Crystal & Space group & Case & Theory & Remark & Result \\
\hline
wurtzite AlN & P63mc & Sb on N's site, in its lowest form at each charge & r2SCAN & not checked against measurements & lowest principal value of the force dipole tensor at defect charge q = 0 (positive when it dilates the crystal) 29.8 eV; middle principal value of the elastic dipole tensor Pij at q = 0 (positive = expands the crystal) 33.3 eV; highest principal component of the elastic dipole tensor, P_max (charge state 0, positive for expansion of the host) 33.3 eV \\
β-Ga2O3 & - & Nb substituting for Ga (NbGa), minimum-energy configuration at every charge state & r2SCAN & not checked against measurements & lowest principal value of the defect elastic dipole, q = +2, Fermi energy at the valence-band maximum (expansion positive) 4.3 eV; second-largest principal value of the elastic dipole tensor Pij at q = +2 with the Fermi level at the valence band edge (positive sign for expansion) 8.2 eV; P1 in the +2 charge state for EF = Ev (elastic dipole principal values ordered P1 ≥ P2 ≥ P3, positive for dilatation of the crystal) 8.2 eV \\
L12 Al3Sc & - & Mn substituting for Al (MnAl) & PBEsol & not checked against measurements & lowest principal elastic dipole moment (positive sign: defect expands the lattice) -1.4 eV; intermediate eigenvalue of the elastic dipole tensor (positive for lattice expansion) -1.4 eV; elastic dipole tensor, max. principal value (> 0 for expansion) -1.0 eV \\
4H-SiC & - & B–O complex (B_Si–O_i), minimum-energy configuration at every charge state & r2SCAN & not checked against measurements & lowest principal value of the force dipole tensor at defect charge q = 0 (positive when it dilates the crystal) -3.6 eV; middle principal value of the elastic dipole tensor Pij at q = 0 (positive = expands the crystal) 8.4 eV; highest principal component of the elastic dipole tensor, P_max (charge state 0, positive for expansion of the host) 19.4 eV \\
m-HfO2 & - & B at an interstitial site (B_i), in the most stable geometry along its diffusion pathway & HSE06 & a rival form or path lies close; not checked against measurements & lowest principal value of the defect elastic dipole, q = +3, Fermi energy at the valence-band maximum (expansion positive) -2.5 eV; second-largest principal value of the elastic dipole tensor Pij at q = +3 with the Fermi level at the valence band edge (positive sign for expansion) 15.6 eV; P1 in the +3 charge state for EF = Ev (elastic dipole principal values ordered P1 ≥ P2 ≥ P3, positive for dilatation of the crystal) 18.8 eV \\
Si & - & N at an interstitial site (N_i), in the most stable geometry along its diffusion pathway & r2SCAN & this method missed its lab check & lowest principal value of the defect elastic dipole, q = -1, Fermi energy at the valence-band maximum (expansion positive) 0.3 eV; second-largest principal value of the elastic dipole tensor Pij at q = -1 with the Fermi level at the valence band edge (positive sign for expansion) 0.4 eV; P1 in the -1 charge state for EF = Ev (elastic dipole principal values ordered P1 ≥ P2 ≥ P3, positive for dilatation of the crystal) 17.9 eV \\
InGaZnO4 & P2/m & N on O's site next to a vacancy of In, with its cations ordered, in its lowest form at each charge & HSE06 & the supercell may bias an open shell's anisotropy; not checked against measurements & lowest principal value of the force dipole tensor at defect charge q = 0 (positive when it dilates the crystal) 0.6 eV; middle principal value of the elastic dipole tensor Pij at q = 0 (positive = expands the crystal) 6.7 eV; highest principal component of the elastic dipole tensor, P_max (charge state 0, positive for expansion of the host) 16.0 eV \\
monoclinic ZrO2 & P2_1/c & Se substituting for O (SeO), minimum-energy configuration at every charge state & DD-r2SCAN & not checked against measurements & lowest principal value of the defect elastic dipole, q = +2, Fermi energy at the valence-band maximum (expansion positive) 12.3 eV; second-largest principal value of the elastic dipole tensor Pij at q = +2 with the Fermi level at the valence band edge (positive sign for expansion) 15.5 eV; P1 in the +2 charge state for EF = Ev (elastic dipole principal values ordered P1 ≥ P2 ≥ P3, positive for dilatation of the crystal) 17.6 eV \\
bixbyite In2O3 & Ia-3 & F–vacancy complex (FO–VO), in the most stable geometry along its diffusion pathway & PBEsol & the pair may not be bound; a rival form or path lies close; not checked against measurements & lowest principal value of the defect elastic dipole, q = +3, Fermi energy at the valence-band maximum (expansion positive) 5.3 eV; second-largest principal value of the elastic dipole tensor Pij at q = +3 with the Fermi level at the valence band edge (positive sign for expansion) 8.3 eV; P1 in the +3 charge state for EF = Ev (elastic dipole principal values ordered P1 ≥ P2 ≥ P3, positive for dilatation of the crystal) 9.4 eV \\
α-quartz SiO2 & - & Be at an interstitial site (Be_i), in the most stable geometry along its diffusion pathway & PBEsol & not checked against measurements & lowest principal value of the defect elastic dipole, q = +2, Fermi energy at the valence-band maximum (expansion positive) -1.2 eV; second-largest principal value of the elastic dipole tensor Pij at q = +2 with the Fermi level at the valence band edge (positive sign for expansion) -0.8 eV; P1 in the +2 charge state for EF = Ev (elastic dipole principal values ordered P1 ≥ P2 ≥ P3, positive for dilatation of the crystal) 0.2 eV \\
beta-Si3N4 & - & antisite N on the Si sublattice (NSi), minimum-energy configuration at every charge state & HSE06 & not checked against measurements & lowest principal value of the defect elastic dipole, q = +1, Fermi energy at the valence-band maximum (expansion positive) -19.5 eV; second-largest principal value of the elastic dipole tensor Pij at q = +1 with the Fermi level at the valence band edge (positive sign for expansion) -19.3 eV; P1 in the +1 charge state for EF = Ev (elastic dipole principal values ordered P1 ≥ P2 ≥ P3, positive for dilatation of the crystal) -16.1 eV \\
cubic Y2O3 & Ia-3 & F–N complex (FO–NO), minimum-energy configuration at every charge state & HSE06 & the pair may not be bound; the supercell may bias an open shell's anisotropy; not checked against measurements & lowest principal value of the defect elastic dipole, q = +3, Fermi energy at the valence-band maximum (expansion positive) 2.4 eV; second-largest principal value of the elastic dipole tensor Pij at q = +3 with the Fermi level at the valence band edge (positive sign for expansion) 7.5 eV; P1 in the +3 charge state for EF = Ev (elastic dipole principal values ordered P1 ≥ P2 ≥ P3, positive for dilatation of the crystal) 12.9 eV \\
zinc-blende Si0.5Ge0.5 & - & vacancy–F complex (V_Ge–F_i), alloy with ordered site occupancies, energetically preferred defect structure taken separately for each charge & HSE06 & the spin is unsure; not checked against measurements & lowest principal value of the defect elastic dipole, q = -1, Fermi energy at the valence-band maximum (expansion positive) -5.2 eV; second-largest principal value of the elastic dipole tensor Pij at q = -1 with the Fermi level at the valence band edge (positive sign for expansion) -4.9 eV; P1 in the -1 charge state for EF = Ev (elastic dipole principal values ordered P1 ≥ P2 ≥ P3, positive for dilatation of the crystal) 6.1 eV \\
ordered Hf0.5Zr0.5O2 & Pc & Y substituting for Hf (YHf), alloy with ordered site occupancies, energetically preferred defect structure taken separately for each charge & DD-r2SCAN & not checked against measurements & lowest principal value of the defect elastic dipole, q = -1, Fermi energy at the valence-band maximum (expansion positive) 7.3 eV; second-largest principal value of the elastic dipole tensor Pij at q = -1 with the Fermi level at the valence band edge (positive sign for expansion) 10.6 eV; P1 in the -1 charge state for EF = Ev (elastic dipole principal values ordered P1 ≥ P2 ≥ P3, positive for dilatation of the crystal) 14.0 eV \\
GaN & - & Sr substituting for Ga (SrGa), minimum-energy configuration at every charge state & DD-r2SCAN & not checked against measurements & lowest principal value of the defect elastic dipole, q = +1, Fermi energy at the valence-band maximum (expansion positive) 17.7 eV; second-largest principal value of the elastic dipole tensor Pij at q = +1 with the Fermi level at the valence band edge (positive sign for expansion) 22.9 eV; P1 in the +1 charge state for EF = Ev (elastic dipole principal values ordered P1 ≥ P2 ≥ P3, positive for dilatation of the crystal) 23.0 eV \\
alpha-Al2O3 & - & Ni substituting for Al (NiAl), minimum-energy configuration at every charge state & HSE06 & the supercell may bias an open shell's anisotropy; not checked against measurements & lowest principal value of the force dipole tensor at defect charge q = 0 (positive when it dilates the crystal) -0.3 eV; middle principal value of the elastic dipole tensor Pij at q = 0 (positive = expands the crystal) 0.1 eV; highest principal component of the elastic dipole tensor, P_max (charge state 0, positive for expansion of the host) 6.4 eV \\
diamond-cubic Ge & Fd-3m & N on Ge's site next to interstitial O, in its lowest form at each charge & DD-r2SCAN & - & lowest principal value of the force dipole tensor at defect charge q = 0 (positive when it dilates the crystal) -11.3 eV; middle principal value of the elastic dipole tensor Pij at q = 0 (positive = expands the crystal) -3.3 eV; highest principal component of the elastic dipole tensor, P_max (charge state 0, positive for expansion of the host) 7.1 eV \\
rutile SnO2 & P4_2/mnm & Al–vacancy complex (AlSn–VO), minimum-energy configuration at every charge state & r2SCAN & not checked against measurements & lowest principal value of the defect elastic dipole, q = +1, Fermi energy at the valence-band maximum (expansion positive) -20.1 eV; second-largest principal value of the elastic dipole tensor Pij at q = +1 with the Fermi level at the valence band edge (positive sign for expansion) -8.9 eV; P1 in the +1 charge state for EF = Ev (elastic dipole principal values ordered P1 ≥ P2 ≥ P3, positive for dilatation of the crystal) 3.3 eV \\
fluorite CaF2 & - & calcium–fluorine divacancy (VCa–VF), minimum-energy configuration at every charge state & HSE06 & the supercell may bias an open shell's anisotropy; not checked against measurements & lowest principal value of the defect elastic dipole, q = -2, Fermi energy at the valence-band maximum (expansion positive) 9.5 eV; second-largest principal value of the elastic dipole tensor Pij at q = -2 with the Fermi level at the valence band edge (positive sign for expansion) 10.1 eV; P1 in the -2 charge state for EF = Ev (elastic dipole principal values ordered P1 ≥ P2 ≥ P3, positive for dilatation of the crystal) 10.1 eV \\
HfSiO4 & I41/amd & interstitial Mg, in the lowest form on its migration path & PBEsol & not checked against measurements & lowest principal value of the defect elastic dipole, q = +2, Fermi energy at the valence-band maximum (expansion positive) 6.1 eV; second-largest principal value of the elastic dipole tensor Pij at q = +2 with the Fermi level at the valence band edge (positive sign for expansion) 9.7 eV; P1 in the +2 charge state for EF = Ev (elastic dipole principal values ordered P1 ≥ P2 ≥ P3, positive for dilatation of the crystal) 17.6 eV \\